Computed values

gallium arsenide, pair made of Be on the Ga site and S on the As site, minimum-energy configuration at every charge state; DD-r2SCAN; diagonal component of the isotropic elastic dipole tensor, P11 = P22 = P33 (charge state 0, positive for lattice expansion) -7.4 eV